First-principles data

1. V_Ga near the SiO$_2$/GaN(1$\bar{1}$00) interface, 4.3 Å from interface 2 on the GaN side, site with 4 N neighbors: hybrid DFT (HSE06) (remark: one site in one model; this method missed its lab check) defect transition level above the valence band of GaN for charge 0 → -1, without lattice relaxation after the transition 1.89 eV, reorganisation energy released in charge state -1 after vertical charge transition from 0 0.53 eV, defect transition level above the valence band of GaN for charge -1 → 0, without lattice relaxation after the transition 0.86 eV, reorganisation energy released in charge state 0 after vertical charge transition from -1 0.50 eV, total mass-weighted displacement, 0/-1 1.9 amu^½ Å
2. Al vacancy near the interface of pseudomorphic Al$_{0.5}$Ga$_{0.5}$N on GaN(0001), 3.5 Å inside Al$_{0.5}$Ga$_{0.5}$N, measured from interface 2 with the N-polar (000$\bar{1}$) face of GaN, bonded to 4 N: hybrid DFT (HSE06) (remark: one site in one model; a metastable level; the defect moves or rebonds away from this site; a broken-symmetry spin state; this method missed its lab check; includes rebonding) defect transition level above the valence band of GaN for charge +2 → +1, without lattice relaxation after the transition 2.62 eV, reorganisation energy released in charge state +1 after vertical charge transition from +2 2.01 eV, total mass-weighted displacement, +2/+1 10.8 amu^½ Å